Computed values

Calculations on a substitutional Li impurity at the Cu site in Cu1 Ir1 Mo6 (space group Pm-3) (1 in 4) with r2SCAN meta-GGA yield an average DOS within approximately ±0.4 eV of the Fermi level of 0.957 states/eV per atom. With r²SCANh, we obtain for a substitutional C impurity at the O site in rock-salt NiO (1 in 16) (remark: not the ground state; doubtful: the cell's symmetry or starting geometry may have kept it from a lower structure) a calculated E_LUMO − E_HOMO of 0.000 eV.